Computed values

Calculations on a (100)-oriented film of Al₈Ru (parent-cubic {110} orientation, thickness of about 13 Å, with replacement of the outermost aluminum by titanium) with GGA-PBEsol yield a nearest-neighbor distance averaged over all atoms of 2.664 angstrom, a thickness between the outermost atoms of 11.16 angstrom and a distance from a substituted site to the nearest host atom in the film of 2.665 angstrom.
With HSE, we obtain for the point defect Cuᵢ× in trigonal IO₆RhSr [#149] (27 atoms per supercell) a theoretical largest spacing between adjacent energy levels near the Fermi level of 1.883 eV and a theoretical electronic gap between occupied and empty levels of 0.000 eV.
With r²SCAN, we obtain for the (100) orthorhombic AlAu₂Ba₆ surface [#69] (t_film = 8.5 Å) a WF of 2.44 eV.
Calculations on the (001) cubic Al₁₂Ni surface [#204] (t_film = 7.5 Å) with r²SCAN yield a WF of 4.04 eV.